DFT results

compound	symmetry	case	theory	result	experiment
tantalum arsenide (TaAs2)	#139	-	r2SCAN	elastic stiffness c13 89.28 GPa; elastic stiffness c33 259.7 GPa; elastic stiffness c44 70.40 GPa; Drude plasma energy ħω_p averaged over directions 8.353 eV; basal-plane Drude plasma energy ħω_p 8.443 eV; Drude plasma energy ħω_p along the c axis 8.170 eV	-
Ni-Ru-Al compound NiRuAl2	#123	-	PBE	elastic stiffness c13 115.1 GPa; elastic stiffness c33 310.8 GPa; elastic stiffness c44 107.1 GPa; VRH Poisson's ratio 0.261; polycrystalline longitudinal sound velocity 6.725 km/s; isotropic aggregate VS 3.823 km/s	-
TiSi3C4	#115	(001)-plane biaxial strain: -1%	PBEsol	elastic stiffness c13 143.7 GPa; elastic stiffness c33 367.9 GPa; elastic stiffness c44 61.66 GPa; strain energy 2.670 meV per atom; mean in-plane stress σ∥ (positive = tensile) -3.752 GPa; VRH Poisson's ratio 0.320	-
MgGeN2	#122	-	PBEsol	elastic stiffness c13 137.0 GPa; elastic stiffness c33 176.9 GPa; elastic stiffness c44 136.1 GPa; VRH Poisson's ratio 0.284; polycrystalline longitudinal sound velocity 7.720 km/s; isotropic aggregate VS 4.242 km/s	-
yttrium scandium gallium nitride (YScGaN3)	#156	(0001)-plane biaxial strain: -1.5%	PBEsol	elastic stiffness c13 111.0 GPa; elastic stiffness c33 413.0 GPa; elastic stiffness c44 83.61 GPa; strain energy 7.665 meV per atom; mean in-plane stress σ∥ (positive = tensile) -6.945 GPa; VRH Poisson's ratio 0.307	-
D022 TiAl3	#139	-	PBEsol	elastic stiffness c13 48.48 GPa; elastic stiffness c33 227.2 GPa; elastic stiffness c44 97.87 GPa; Drude plasma energy ħω_p averaged over directions 4.245 eV; basal-plane Drude plasma energy ħω_p 4.372 eV; Drude plasma energy ħω_p along the c axis 3.980 eV	C13 = 45.5 GPa (tetragonal, single crystal), C33 = 217.5 GPa (tetragonal, single crystal), C44 = 92 GPa (tetragonal, single crystal)
AgCuAl	P3m1	-	LDA	elastic stiffness c13 89.26 GPa; elastic stiffness c33 233.2 GPa; elastic stiffness c44 39.76 GPa; VRH Poisson's ratio 0.359; polycrystalline longitudinal sound velocity 4.881 km/s; isotropic aggregate VS 2.291 km/s	-
RhAgCu2	P4/mmm	-	PBEsol	elastic stiffness c13 168.2 GPa; elastic stiffness c33 215.8 GPa; elastic stiffness c44 107.8 GPa; Drude plasma energy ħω_p averaged over directions 5.735 eV; basal-plane Drude plasma energy ħω_p 5.875 eV; Drude plasma energy ħω_p along the c axis 5.446 eV	-
ZnSiN2	#166	(0001)-plane biaxial strain: +0.8%	PBEsol	elastic stiffness c13 97.73 GPa; elastic stiffness c33 484.0 GPa; elastic stiffness c44 65.19 GPa; strain energy 1.776 meV per atom; mean in-plane stress σ∥ (positive = tensile) 4.886 GPa; VRH Poisson's ratio 0.282	-
ordered Ga0.5Al0.5N	#156	(0001)-plane biaxial strain: +2.4%	PBEsol	elastic stiffness c13 86.28 GPa; elastic stiffness c33 326.3 GPa; elastic stiffness c44 101.8 GPa; strain energy 16.10 meV per atom; mean in-plane stress σ∥ (positive = tensile) 9.708 GPa; VRH Poisson's ratio 0.233	-
ordered AlP0.5As0.5	#115	(001)-plane biaxial strain: -1%	PBEsol	elastic stiffness c13 62.15 GPa; elastic stiffness c33 126.1 GPa; elastic stiffness c44 54.91 GPa; strain energy 1.641 meV per atom; mean in-plane stress σ∥ (positive = tensile) -1.214 GPa; VRH Poisson's ratio 0.280	-
omega-phase Hf	-	-	AM05	elastic stiffness c13 49.06 GPa; elastic stiffness c33 258.9 GPa; elastic stiffness c44 52.67 GPa; VRH Poisson's ratio 0.260; polycrystalline longitudinal sound velocity 3.822 km/s; isotropic aggregate VS 2.176 km/s	Hf (hcp, P63/mmc): Poisson's ratio = 0.289, longitudinal speed of sound = 3671 m/s (293 K), transverse speed of sound = 2000 m/s
MoSeTe	#160	-	PBE+D3(BJ)	elastic stiffness c13 21.08 GPa; elastic stiffness c33 61.40 GPa; elastic stiffness c44 23.92 GPa; VRH Poisson's ratio 0.217	-
Ti-Rh-Al compound TiRhAl2	#123	-	r2SCAN	elastic stiffness c13 117.6 GPa; elastic stiffness c33 224.7 GPa; elastic stiffness c44 115.3 GPa; VRH Poisson's ratio 0.299; polycrystalline longitudinal sound velocity 6.661 km/s; isotropic aggregate VS 3.568 km/s	-
MgZn2S2Te	#156	-	PBEsol	elastic stiffness c13 36.61 GPa; elastic stiffness c33 103.2 GPa; elastic stiffness c44 20.20 GPa; VRH Poisson's ratio 0.321; polycrystalline longitudinal sound velocity 4.696 km/s; isotropic aggregate VS 2.409 km/s	-
AlBP2	R3m	-	PBEsol	elastic stiffness c13 52.91 GPa; elastic stiffness c33 282.9 GPa; elastic stiffness c44 60.54 GPa; VRH Poisson's ratio 0.228; empirical Vickers hardness estimate 10.84 GPa; polycrystalline longitudinal sound velocity 8.827 km/s	-